Computed values

| formula | space group | theory | remark | mixing energy relative to GeS and GeTe in the Fm3̄m structure [meV per atom] |
|---|---|---|---|---|
| ordered GeTe₀.₅S₀.₅ | P4/mmm | MS2 | - | 97.86 |
| ordered GeTe₀.₇₅S₀.₂₅ | Pm3̄m | GGA-PBEsol | doubtful: the cell and its end members may not have kept one structure | 72.41 |